Simulation summary

Nb3N2 (Immm), temperature: 300 by r2SCAN (remark: without scattering by electrons; metallic, and in good metals electrons carry most of the heat; the lattice part leaves out scattering by electrons, so may be too high) => highest principal lattice thermal conductivity (LTC) at room temperature from an r2SCAN phonon BTE calculation 32.92 W/(m K), average lattice thermal conductivity κL at room temperature without isotope scattering (Boltzmann transport equation, r2SCAN) 26.65 W/(m K), lattice contribution to the thermal conductivity along a at room temperature (Boltzmann transport, r2SCAN functional) 27.09 W/(m K), lattice thermal conductivity along the b axis at room temperature (BTE, r2SCAN) 19.60 W/(m K), κL along c at room temperature (r2SCAN-BTE) 32.92 W/(m K)
AgIn2AsTe2 (I-4m2, tetragonal) by r2SCAN+rVV10 => highest principal lattice thermal conductivity (LTC) at room temperature from an r2SCAN phonon BTE calculation 2.31 W/(m K)